Calculated properties

With r²SCAN+D3(BJ), we obtain for 3R-molybdenum diselenide (-1.6% [0001] uniaxial strain) a mean transverse strain of 0.111 %.
With HSE06 hybrid DFT, we obtain for barium orthogermanate (I4/mmm) (-1% [001] uniaxial strain) a mean transverse strain of 0.269 %.
Calculations on Al2AsSb (R3m) (+3% [0001] uniaxial strain) with r2SCAN meta-GGA yield a mean transverse strain of -0.570 %.
Calculations on Hf4PtPd (P4/mmm) (-1.2% [001] uniaxial strain) with r2SCAN meta-GGA yield a mean transverse strain of 0.411 %.
With r2SCAN meta-GGA, we obtain for Zn4SSe3 (I-42m) (-1% uniaxial strain along [001]) a mean transverse strain of 0.374 %.
With r2SCAN meta-GGA, we obtain for GaAl2As3 (I-4m2) (-2% [001] uniaxial strain) a mean transverse strain of 0.648 %.
Calculations on Sr4ZnIn (P4/mmm) (-2.4% uniaxial strain along [001]) with r2SCAN meta-GGA yield a mean transverse strain of 0.641 %.
Calculations on SrAuIn2Ge (I4mm) (+1% [110] uniaxial strain) with r2SCAN meta-GGA yield a mean transverse strain of -0.258 %.
With r2SCAN meta-GGA, we obtain for L10 CoPt (P4/mmm) (-1.2% uniaxial strain along [110]) a mean transverse strain of 0.548 %.
With r2SCAN meta-GGA, we obtain for geikielite (magnesium metatitanate) (-1.5% [0001] uniaxial strain) a mean transverse strain of 0.293 %.
Calculations on titanium monoselenide (P63/mmc) (+1% [0001] uniaxial strain) with DFT (PBEsol) yield a mean transverse strain of -0.350 %.
With r2SCAN meta-GGA, we obtain for tetragonal perovskite SRO (I4/mcm) (-2% [001] uniaxial strain) a mean transverse strain of 0.630 %.
Calculations on cesium hexachlorozirconate (P-3m1) (+1% [1-100] uniaxial strain) with HSE06 hybrid DFT yield a mean transverse strain of -0.238 %.
With r2SCAN meta-GGA, we obtain for Ga2SiTe (I-42d) (-1% [001] uniaxial strain) a mean transverse strain of 0.309 %.
Calculations on NbWRu6Si4 (I4/mmm) (+1% [001] uniaxial strain) with DFT (PBEsol) yield a mean transverse strain of -0.310 %.
Calculations on LaCuO3 (R-3c) (-1.2% uniaxial strain along [11-20]) with r2SCAN meta-GGA yield a mean transverse strain of 0.437 %.
Calculations on GaBP2 (P-4m2) (-0.5% [001] uniaxial strain) with r2SCAN meta-GGA yield a mean transverse strain of 0.126 %.
With r2SCAN meta-GGA, we obtain for hexagonal molybdenum phosphide (+1.6% [1-100] uniaxial strain) a mean transverse strain of -0.372 %.
With r2SCAN meta-GGA, we obtain for TiSiC2 (P-4m2) (-1.5% [110] uniaxial strain) a mean transverse strain of 0.610 %.
With r²SCAN+D3(BJ), we obtain for GeSbSe3 (R-3) (+1% [1-100] uniaxial strain) a mean transverse strain of -0.325 %.
Calculations on 2H-indium(III) arsenide (-1% [11-20] uniaxial strain) with r2SCAN meta-GGA yield a mean transverse strain of 0.268 %.
Calculations on La4Mg3Ga (R-3m) (+3% [1-100] uniaxial strain) with r2SCAN meta-GGA yield a mean transverse strain of -0.745 %.
With r2SCAN meta-GGA, we obtain for Sc2TeSe (P-6m2) (+3% uniaxial strain along [0001]) a mean transverse strain of -1.203 %.
With DFT (PBEsol), we obtain for zinc silicon nitride (R-3m) (+0.8% [0001] uniaxial strain) a mean transverse strain of -0.117 %.
Calculations on Al5As4Sb (I-4m2) (-0.5% uniaxial strain along [001]) with r2SCAN meta-GGA yield a mean transverse strain of 0.164 %.
With HSE06 hybrid DFT, we obtain for Cd5S3Se2 (I-4m2) (-2% [001] uniaxial strain) a mean transverse strain of 0.833 %.
Calculations on A-type lanthanum(III) oxide (-0.75% [1-100] uniaxial strain) with r2SCAN meta-GGA yield a mean transverse strain of 0.330 %.
Calculations on LuNi2B2C (I4/mmm) (+1.5% uniaxial strain along [001]) with r2SCAN meta-GGA yield a mean transverse strain of -0.376 %.
With r2SCAN meta-GGA, we obtain for chalcopyrite silver aluminum disulfide (-1% [001] uniaxial strain) a mean transverse strain of 0.395 %.
Calculations on MgHg2ZnSe4 (R3m) (+0.8% uniaxial strain along [0001]) with r2SCAN meta-GGA yield a mean transverse strain of -0.246 %.
Calculations on Al4AsSb3 (P3m1) (-1.5% [0001] uniaxial strain) with r2SCAN meta-GGA yield a mean transverse strain of 0.296 %.
Calculations on In5AlAs6 (P3m1) (-0.75% [1-100] uniaxial strain) with r2SCAN meta-GGA yield a mean transverse strain of 0.200 %.